Calculated properties

orthorhombic Au3SbBi2 [Cmcm, #63], (100) surface plane, 6.8 Å film by AM05 => work function 4.04 eV
tetragonal PdGaAl [I4mm, #107], (100) surface plane, 8.3 Å film by HISS => density of states within about 0.2 eV of the Fermi level 0.219 states/eV per atom
scheelite-type YVO4 [I41/a], H substituting for O, 12.5% H by GW (G0W0 from r2SCAN) => calculated widest gap near the Fermi level 2.357 eV, calculated gap between filled and empty levels 2.357 eV [measured: undoped YVO4 (I41/amd): band gap 3.8 eV]
tetragonal Hf4TaN4 [I4/m, #87] by GGA-PBEsol => lowest optical phonon at the zone centre (negative if imaginary) 129.4 cm⁻¹
tetragonal Mn3O4 [I41/a, #88] by r²SCAN => largest spin moment on one atom 4.373 μB [measured: Mn3O4 (hausmannite, I41/amd): ordered moment 3.05 μB (for Mn, 29 K, octahedral B site)]
La4Zn4AlIn3 [Pm] by WC (remark: doubtful: it includes the strain energy of another functional's geometry) => energy of formation -0.42 eV per atom
rhombohedral TaCo2Ni [R-3m, #166], (0001) surface plane, 18.5 Å film by PBEsol+DMFT => largest lasting moment of a d shell in the paramagnet 0.465 μB, largest instantaneous moment of a d shell 1.498 μB, mass enhancement of the quasiparticles 1.614
tetragonal Ba5AgZn4 [P4/mmm, #123], (110) surface plane, 8.5 Å film by HISS => calculated band gap 0.00 eV
tetragonal KLiCrO4 [I-4, #82], (100) surface plane, 13.8 Å film by HSE12s => calculated smallest direct gap 4.708 eV
AlAsSe3 [C2/m], neutral Se vacancy (next to 2 Al and 1 As), 30-atom cell, from the pure elements by SevenNet-0+D3(BJ) (machine-learned potential) => defect formation energy 1.38 eV
RbKZn2P2 [P-3m1], (11-20) surface, 8.1 Å film by HSE12 => ionization potential 4.15 eV
tetragonal K2NiO2 [I4/mmm, #139], (110) surface plane, 8.3 Å film by LDA+U => ionization potential 4.32 eV